| Formula | Case | Theory | Remark | Hill bulk modulus [GPa] | Hill shear modulus [GPa] |
|---|---|---|---|---|---|
| polar orthorhombic (Pca21) ZrO2 with Gd on 3.12% of the cation sites and Ta on 3.12% of the cation sites | stress-free, one quasi-random Zr30GdTaO64 cell | DFT-LDA | not checked against measurements | 221 | 108 |
| Sc-doped polar orthorhombic (Pca2_1) HfO2 with Sc on 6.25% of cation sites, compensating vacancies on 1.56% and uncompensated vacancies on 3.12% of the O sites | zero stress, one Hf30Sc2O61 special quasirandom structure (SQS) | r2SCAN+rVV10 | not checked against measurements | 216 | 109 |
| Pca21-phase ZrO2 doped with 6.25% Gd and 3.12% Ti (cation-site basis) and containing 1.56% compensating O vacancies (O-site basis) | zero stress, one Zr29Gd2TiO63 special quasirandom structure (SQS) | r2SCAN+rVV10 | not checked against measurements; uncertain, as one strain is very soft | 204 | 97 |
| polar orthorhombic (Pca21) HfO2 with Zr on 25% of the cation sites | zero stress, one Hf24Zr8O64 special quasirandom structure (SQS) | HSE | not checked against measurements | 219 | 117 |
| monoclinic (P21/c) Hf0.5Zr0.5O2 with Ce on 9.38% of the cation sites | stress-free, one quasi-random Zr15Hf14Ce3O64 cell | r2SCAN+rVV10 | not checked against measurements | 158 | 85 |
| cation-codoped polar orthorhombic ZrO2 containing Ga (3.12% of cation sites) and Nb (3.12% of cation sites) | zero stress, one Zr30GaNbO64 special quasirandom structure (SQS) | r2SCAN+rVV10 | not checked against measurements | 200 | 105 |
| Pca21-phase HfO2 doped with 12.5% Y and 6.25% Ce (cation-site basis) and containing 3.12% compensating O vacancies (O-site basis) | zero stress, one Hf26Y4Ce2O62 special quasirandom structure (SQS) | DFT-LDA | not checked against measurements; the polar phase is strongly distorted | 227 | 90 |
| polar orthorhombic (Pca21) HfO2 with Sn on 12.5% of the cation sites | zero stress, one Hf28Sn4O64 special quasirandom structure (SQS) | r2SCAN+rVV10 | not checked against measurements | 198 | 114 |
| polar orthorhombic HfO2 (space group Pca2_1) with 6.25% of the cations replaced by Gd and 3.12% of the anions replaced by F | zero stress, one Hf30Gd2O62F2 special quasirandom structure (SQS) | GGA-PBEsol | not checked against measurements | 213 | 106 |
| tetragonal P42/nmc phase of Hf0.5Zr0.5O2 with Sn on 6.25% of the cation sublattice and charge-uncompensated vacancies on 1.56% of the O sublattice | zero stress, one Hf15Zr15Sn2O63 special quasirandom structure (SQS) | r2SCAN+rVV10 | not checked against measurements | 171 | 58 |
| polar orthorhombic (Pca21) Hf0.5Zr0.5O2 with Ge on 3.12% of the cation sites | zero stress, one Zr16Hf15GeO64 special quasirandom structure (SQS) | DFT-LDA | not checked against measurements | 224 | 111 |
| Hf0.5Zr0.5O2:Sc (Pca2₁, 6.25% cation-site substitution, 1.56% of O sites vacant for charge balance) | zero stress, one Hf15Zr15Sc2O63 special quasirandom structure (SQS) | r2SCAN+rVV10 | not checked against measurements | 218 | 108 |
| Pca21-phase HfO2 doped with 6.25% Gd and 3.12% Ti (cation-site basis) and containing 1.56% compensating O vacancies (O-site basis) | zero stress, one Hf29Gd2TiO63 special quasirandom structure (SQS) | r2SCAN+rVV10 | not checked against measurements | 220 | 108 |
| polar o-ZrO2 with 6.25% of the cations replaced by Al, placed by filling adjacent cation planes normal to its b axis in turn, and 1.56% of the O sites vacant for compensation | relaxed lattice, Zr30Al2O63 simulation cell | r²SCAN | not checked against measurements | 187 | 86 |
| polar orthorhombic (Pca21) HfO2 with Al on 6.25% of the cation sites and compensating vacancies on 1.56% of the O sites, with the dopants filling adjacent cation planes in turn, normal to the polar phase's c axis | stress-free, Hf30Al2O63 cell | r2SCAN+rVV10 | not checked against measurements | 210 | 108 |
| La,F-codoped t-HfO2 (P42/nmc) with 6.25% La on the cation sublattice and 3.12% F on the anion sublattice | zero stress, one Hf30La2O62F2 special quasirandom structure (SQS) | r2SCAN+rVV10 | not checked against measurements; the tetragonal cell is distorted, and is tetragonal only on average | 187 | 42 |
| polar orthorhombic (Pca21) HfO2 with Al on 12.5% of the cation sites and compensating vacancies on 3.12% of the O sites, with the dopants filling adjacent cation planes in turn, normal to the polar phase's c axis | stress-free, Hf28Al4O62 cell | DFT-LDA | not checked against measurements; uncertain, as one strain is very soft | 206 | 90 |
| titanium-doped ZrO2, monoclinic P21/c polymorph, 9.38% cation-site doping | zero stress, one Zr29Ti3O64 special quasirandom structure (SQS) | r2SCAN+rVV10 | not checked against measurements | 162 | 88 |
| monoclinic (P21/c) ZrO2 with Y on 3.12% of the cation sites and Ta on 3.12% of the cation sites | stress-free, one quasi-random Zr30YTaO64 cell | r2SCAN+rVV10 | not checked against measurements | 165 | 93 |
| polar orthorhombic (Pca21) HfO2 with C on 3.12% of the cation sites | zero stress, one Hf31CO64 special quasirandom structure (SQS) | HSE | not checked against measurements | 209 | 109 |
| Hf0.5Zr0.5O2:Eu (Pca2₁, 6.25% cation-site substitution, 1.56% of O sites vacant for charge balance) | zero stress, one Hf15Zr15Eu2O63 special quasirandom structure (SQS) | GGA-PBEsol | not checked against measurements | 204 | 98 |
| cation-codoped polar orthorhombic ZrO2 containing Lu (12.5% of cation sites) and Ta (12.5% of cation sites) | zero stress, one Zr24Lu4Ta4O64 special quasirandom structure (SQS) | r²SCAN | not checked against measurements | 191 | 102 |
| tetragonal (P42/nmc) phase of ZrO2 doped with Gd on 6.25% of cation sites, with 1.56% of the O sites vacant for charge compensation | zero stress, one Zr30Gd2O63 special quasirandom structure (SQS) | r2SCAN+rVV10 | not checked against measurements | 193 | 76 |
| tetragonal (P42/nmc) phase of HfO2 doped with Al on 18.8% of cation sites, with 4.69% of the O sites vacant for charge compensation | zero stress, one Hf26Al6O61 special quasirandom structure (SQS) | r2SCAN+rVV10 | not checked against measurements; the tetragonal cell is distorted, and is tetragonal only on average | 195 | 68 |